Q: What does SCAN give for PtSe [P63/mmc] (remark: doubtful: it includes the strain energy of another functional's geometry)?
A: The energy relative to the P42/m phase is 349.5 meV/atom.

Task: estimate the GFN1-xTB (tight binding) result for ordered InP0.5As0.5 [P3m1].
Answer: lowest ω_opt(Γ) (< 0 if imaginary) 21.17 cm⁻¹